Simulation summary

At the r2SCAN+rVV10 level, AlPO4 [R-3] shows a magnetic moment per atom of 0.00 Bohr magnetons per atom.
According to DFT-HSE06, Gd2TiO5 [Pnma] (remark: the magnetic order is undecided) has a magnetic moment per atom of 0.00 Bohr magnetons per atom.
According to DFT-HSE06, CuGa2O2(AsO4) [C2/c, No. 15] has a magnetic moment per atom of 0.00 Bohr magnetons per atom.
At the DFT-HSE06 level, Cr3Si2O8 [Cmce, No. 64] shows a magnetic moment per atom of 0.00 Bohr magnetons per atom.